Compound, Space group, Case, Method, Result
HfSiO4, I41/amd, Ir on Si's site, DD-RSH-CAM, "distance from the Ir atom to its nearest neighbour, O (charge -5) 1.95 Å; displacement of the Ir atom from the lattice site (charge -5) 0.77 Å"
α-gallium sesquioxide, -, Ir replacing Ga (Ir_Ga), DFT (r2SCAN), "distance from the Ir atom to its nearest neighbour, O (charge 0) 2.05 Å; displacement of the Ir atom from the lattice site (charge 0) 0.14 Å"
YAG (yttrium aluminium garnet), -, "Ir replacing Al (Ir_Al), on the 16a site with 6 O neighbours at a mean 1.92 Å", DD-RSH-CAM, "distance from the Ir atom to its nearest neighbour, O (charge +3) 1.89 Å; displacement of the Ir atom from the lattice site (charge +3) 0.00 Å; distance from the Ir atom to its nearest neighbour, O (charge +2) 1.93 Å; displacement of the Ir atom from the lattice site (charge +2) 0.00 Å; distance from the Ir atom to its nearest neighbour, O (charge +1) 1.97 Å; displacement of the Ir atom from the lattice site (charge +1) 0.00 Å"
cubic Sc2O3, Ia-3, "Ir on Sc's site, on the 8a site with 6 O neighbours at a mean 2.12 Å", DD-RSH-CAM, "distance from the Ir atom to its nearest neighbour, O (charge -4) 2.03 Å; displacement of the Ir atom from the lattice site (charge -4) 1.27 Å"